DFT results

| Formula | Symmetry | System | Functional | Vibrational energy ħω of O in the fixed host (lowest of three modes) [meV] | Vibrational energy ħω of O in the fixed host (middle of three modes) [meV] | Vibrational energy ħω of O in the fixed host (highest of three modes) [meV] |
|---|---|---|---|---|---|---|
| hexagonal ZrB2 (zirconium boride) | P6/mmm | V_B–O complex, O at a site neighboring 1 B | DFT-r2SCAN | 41 | 54 | 92 |
| NiSi2 | Fm-3m | O trapped at a vacancy of Ni, O next to 2 Si | DFT-r2SCAN | 23 | 64 | 94 |